Calculated properties

PET-OMat-S (machine-learned potential) predicts that rhombohedral Cd$_{2}$Zn$_{3}$S$_{4}$Se [R3m] has a cell volume per atom of 23.1 Å³/atom. r²SCAN gives ZnBi2SnO6 [R3] a m$_{h}$* (harmonic average over directions) of 2.112 m0. GGA-PBEsol predicts that rhombohedral CoAl [R$\bar{3}$m] (+1.5% [11$\bar{2}$0] uniaxial strain) has a DOS within ~0.2 eV of E$_{F}$ of 0.876 states/eV per atom, a ⟨v$_{F}$⟩ of 3.505 10⁵ m/s, a spin polarisation near the Fermi level of -28.81 %, a maximum local spin moment of 0.651 Bohr magnetons, a strain energy per atom of 0.733 meV/atom and a σ$_{uniaxial}$ (tensile > 0) of 1.407 GPa. GGA-PBE gives Al5P4As [Imm2] a cell length a of 3.927 Å, a cell length b of 19.63 Å, a c of 5.547 Å, a ρ$_{calc}$ of 2.593 g/cm^3 and an average nearest-neighbour interatomic distance of 2.393 Å. HSE predicts that a 2D slab of ZrTi$_{3}$S$_{8}$ has an electron affinity (EA) of 5.46 eV. GGA-PBEsol predicts that trigonal Ti$_{3}$ZrNb$_{2}$N$_{6}$ [P3m1] (under an applied pressure of 8 GPa) has a DOS within ~0.4 eV of E$_{F}$ of 0.417 states/eV per atom. MACE-MPA-0 (machine-learned potential) predicts that AuO2 [P42/mnm] (remark: without LO-TO splitting) has a highest optical phonon frequency at Γ of 545 1/cm. GGA-PBE gives orthorhombic Cs$_{3}$Cl$_{2}$Br [Immm] a static k value of 6.5.